{"compound": "W (wolfram)", "space_group": "Im-3m", "system": "vacancy-trapped hydrogen, equilibrated vacancies, P_H2 = 1 bar, provided no compound phase forms", "method": "PBEsol on rescaled r2SCAN geometries", "remark": "not checked against measurements; it has a very soft mode at the vacancy, so its vibrations are rough", "log10 of the hydrogen solubility (atoms per host atom) at 100 °C": -41.6, "log10 of the hydrogen solubility (atoms per host atom) at 400 °C": -23.9, "log10 of the hydrogen solubility (atoms per host atom) at 800 °C": -15.7}